Computed values

* 3C-carborundum, vanadium at the silicon position: DD-RSH-CAM (remark: a lower state may be missing; this method missed its lab check on levels) full width at half maximum of the emission band at 300 K for hole capture at charge 0 0.44 eV